Relaxed structures from a DFT study of the aqueous oxidation of the Si-H bond of SiH(SiH3)2-H (a cluster model of silicon) by H2O2; 2 further explicit waters

They can include metastable forms and fragments. Learned potentials proposed many of the starting structures.

The reactants' complex (14 H, 4 O and 3 Si atoms, singlet), relaxed in B3LYP-D4 in a continuum of water:
21
pbc="F F F"
Si -0.645 -1.941 -1.619
Si -1.739 -0.966 0.215
Si -0.517 -1.351 2.182
H -1.89 0.498 0.005
O 2.46 1.363 0.834
O 2.329 0.537 -0.337
O 0.111 2.676 0.704
O 0.27 1.728 -1.888
H 0.791 -1.556 -1.628
H -1.258 -1.521 -2.907
H -0.728 -3.423 -1.518
H -3.101 -1.553 0.35
H -1.082 -0.597 3.333
H 0.895 -0.926 1.988
H -0.526 -2.8 2.516
H 1.042 1.254 -1.513
H 2.006 -0.311 0.021
H -0.616 2.243 1.178
H 1.584 1.847 0.858
H 0.645 2.35 -2.529
H -0.03 2.447 -0.245

The products' complex (14 H, 4 O and 3 Si atoms, singlet), relaxed in B3LYP-D4 in a continuum of water:
21
pbc="F F F"
Si 0.265 2.061 0.651
Si -1.152 0.258 1.185
Si -0.321 -0.94 3.026
H 0.361 -1.627 -0.444
O -1.236 -0.813 -0.095
O 1.25 -1.924 -0.745
O 1.418 -0.011 -2.721
O -1.29 0.278 -2.526
H -0.235 2.811 -0.533
H 0.349 3.002 1.801
H 1.633 1.566 0.347
H -2.508 0.789 1.51
H -0.268 -0.051 4.217
H 1.054 -1.429 2.738
H -1.18 -2.112 3.343
H -1.345 -0.408 -1.004
H 1.724 -0.425 -3.542
H 1.832 -1.773 0.015
H 1.477 -0.721 -2.035
H -0.312 0.248 -2.691
H -1.514 1.22 -2.496

An intermediate (14 H, 4 O and 3 Si atoms, singlet), relaxed in B3LYP-D4 in a continuum of water:
21
pbc="F F F"
Si 1.326 0.866 -2.091
Si -0.116 -0.907 -1.56
Si 0.685 -2.526 -0.061
H 0.45 -1.735 -2.759
O -0.241 0.595 0.927
O -1.103 0.121 -0.157
O -1.184 -0.438 3.028
O -0.493 3.107 0.946
H 1.017 1.383 -3.457
H 2.733 0.369 -2.145
H 1.321 2.051 -1.186
H -1.532 -0.933 -2.055
H 0.035 -3.842 -0.338
H 2.147 -2.731 -0.285
H 0.503 -2.269 1.396
H -0.643 0.187 1.798
H -0.363 1.63 0.946
H -0.98 -1.388 3.006
H -2.153 -0.387 3.063
H 0.005 3.461 0.19
H -1.412 3.386 0.796
